## [Al(C4H4O4)(H2O)5]+ in water, octahedral, singlet, ligand bound by 1 carboxyl O; ligand, in any protonation state: succinate
ωB97M-V/SMD//B3LYP-D4 with no outer waters results
Wiberg bond order of the Al–O(carboxyl) bond: 0.45
lowest Al–OH2 Wiberg bond index: 0.35
max Wiberg BO for Al–aqua bonds: 0.38